Crystal	System	Functional	Remark	Initial-state In 1s binding energy relative to the average for indium in the defect-free film [eV]	Initial-state contribution to the In 1s binding energy shift, referenced to the same atom with no defect present [eV]
melt-quenched amorphous InGaZnO₄ (quench rate 3 K/ps)	In atom (with a share of the trapped electrons; neighbours O at 2.16, 2.26 and 2.43 Å; nearest metal Zn at 2.92 Å; 3.52 Å from the defect) at interstitial H (charge -1; as a hydroxyl; nearest metals Ga at 2.4 Å, In at 2.7 Å, Ga at 2.7 Å, In at 2.9 Å and Ga at 3.2 Å)	DFT (r2SCAN)	not checked against measurements; a learned potential made the glass; it may ionize in a larger cell; metals trap two of the electrons, and in HSE06 such forms are almost never as stable as charge +1; without the cell's charged background, about 0.2 eV higher per unit of positive charge; with the core hole its sign may differ	0.36	0.34